Simulation summary

AlN, O–Sc complex (ON–ScAl), charge 0, spin 1/2, about C1 symmetry, nucleus: Al with 4 N at 1.87 to 1.91 Å, 3.0 Å from the atom with the most spin by PBEsol on HSE06 geometries → ²⁷Al quadrupolar coupling constant -2.16 MHz, atomic spin population (Voronoi partitioning) 0.056 electrons